HSE06 hybrid DFT predicts that Sb_Ga in chalcopyrite Ga2SbAs has a transition level above valence band (+2/+1) of 0.51 eV, a transition level below conduction band (+2/+1) of 0.56 eV, a transition level above valence band (+1/0) of 0.81 eV and a transition level below conduction band (+1/0) of 0.26 eV.
HSE06 hybrid DFT predicts that Vac_Se in SrTeSe3 (Pnma) (4c site (0.47, 0.25, 0.12)) (remark: further charges may be stable) has a transition level above valence band (+2/0) of 0.13 eV and a transition level below conduction band (+2/0) of 0.22 eV.
DD-RSH-CAM gives H_i in Al4Sb3As (P-43m) a transition level above valence band (+1/-1) of 0.67 eV and a transition level below conduction band (+1/-1) of 0.80 eV.
DD-RSH-CAM predicts that S_Bi in Bi2Se2S (R3m) (3a site at (0, 0, 0.2)) has a transition level above valence band (+1/-1) of 0.57 eV and a transition level below conduction band (+1/-1) of 0.46 eV.
r2SCAN meta-GGA predicts that Si_O in melt-quenched amorphous InGaZnO₄ (average over sites) (remark: the same calculation in HSE06 failed its lab check; a learned potential made the glass; only 1 of 6 sites gave a value) has a transition level above valence band (-1/-2) of 1.93 eV.
r2SCAN with HSE06 band edges gives W on Nb's site in Mg3Nb2O8 (Cmce) a transition level above valence band (+1/0) of 4.53 eV, a transition level below conduction band (+1/0) of 1.58 eV, a transition level above valence band (0/-1) of 5.30 eV, a transition level below conduction band (0/-1) of 0.81 eV, a transition level above valence band (-1/-2) of 5.94 eV and a transition level below conduction band (-1/-2) of 0.17 eV.
DD-RSH-CAM predicts that C_Sb in SrLaSbTe (R3m) (remark: further charges may be stable) has a transition level above valence band (0/-1) of 0.23 eV and a transition level below conduction band (0/-1) of 0.69 eV.
HSE06 hybrid DFT predicts that B_i in calcite-type InBO3 (R-3c) (remark: further charges may be stable) has a transition level above valence band (+3/+1) of 2.58 eV and a transition level below conduction band (+3/+1) of 2.12 eV.
r2SCAN with HSE06 band edges predicts that Fe_Ga in luzonite-type InGa3N4 has a transition level above valence band (+2/+1) of 0.15 eV.
r2SCAN with HSE06 band edges gives Ge_i in Li2GeO3 (Cmc21) (remark: further charges may be stable) a transition level above valence band (+4/+2) of 1.70 eV, a transition level below conduction band (+4/+2) of 3.97 eV and a transition level below conduction band (+2/0) of 1.60 eV.
DD-RSH-CAM predicts that Vac_Sb in Ga4AlSb5 (R3m) (3a site at (0, 0, 0.25)) has a transition level above valence band (+1/-1) of 0.27 eV, a transition level below conduction band (+1/-1) of 0.80 eV, a transition level above valence band (-1/-3) of 0.60 eV and a transition level below conduction band (-1/-3) of 0.47 eV.
r2SCAN with HSE06 band edges gives Co_Sc in ScVO4 (Cmcm) (remark: further charges may be stable) a transition level above valence band (+2/+1) of 0.63 eV.
DD-RSH-CAM gives Nb_Sn in ZnSnSbAs (Cc) a transition level above valence band (0/-1) of 0.34 eV and a transition level below conduction band (0/-1) of 0.24 eV.
r2SCAN with HSE06 band edges predicts that vanadium on the aluminum site in BaAl(BO3)F2 (P-62c) has a transition level above valence band (-1/-2) of 8.08 eV and a transition level below conduction band (-1/-2) of 0.23 eV.
r2SCAN with HSE06 band edges gives Mn_La in Ba2LaAg5S6 (C2/m) a transition level above valence band (0/-1) of 0.40 eV and a transition level below conduction band (0/-1) of 1.85 eV.
HSE06 hybrid DFT predicts that F_S in Ge2SeS (Pmc21) has a transition level above valence band (+1/-1) of 0.94 eV and a transition level below conduction band (+1/-1) of 0.62 eV.
r2SCAN with HSE06 band edges predicts that O_F in NaY(PO4)F (C2/m) (remark: further charges may be stable) has a transition level above valence band (+1/0) of 1.43 eV, a transition level below conduction band (+1/0) of 6.09 eV, a transition level above valence band (0/-1) of 2.30 eV and a transition level below conduction band (0/-1) of 5.22 eV.
r2SCAN with HSE06 band edges predicts that Bi_Sc in Sr2BiScO6 (P21/c) (remark: further charges may be stable) has a transition level above valence band (+2/0) of 2.25 eV and a transition level below conduction band (+2/0) of 1.46 eV.
r2SCAN with HSE06 band edges gives O_i in BaGeOF4 (Pbcm) a transition level above valence band (+2/+1) of 0.12 eV.
HSE06 hybrid DFT predicts that Hf on Al's site next to N on O's site in rhombohedral LaAlO3 (R-3c) has a transition level above valence band (+2/0) of 1.39 eV and a transition level below conduction band (+2/0) of 4.07 eV.
r2SCAN with HSE06 band edges gives C_O in B2O3-II (Wyck. 8b, frac. coords. 0.21 0.13 0.35) (remark: further charges may be stable) a transition level above valence band (+4/0) of 1.46 eV and a transition level below conduction band (+4/0) of 9.18 eV.
DD-RSH-CAM predicts that Vac_N in antiperovskite Ca3BiN (Pm-3m) (remark: further charges may be stable) has a transition level above valence band (+2/+1) of 0.42 eV, a transition level below conduction band (+2/+1) of 0.66 eV, a transition level above valence band (+1/0) of 1.08 eV and a transition level below conduction band (+1/0) of 0.00 eV.
r2SCAN with HSE06 band edges gives O on N's site in baddeleyite-type NbON (P21/c) (remark: further charges may be stable) a transition level above valence band (+1/0) of 2.75 eV.
DD-RSH-CAM gives O_Sb in wurtzite GaSb a transition level above valence band (+1/-1) of 0.23 eV and a transition level below conduction band (+1/-1) of 0.53 eV.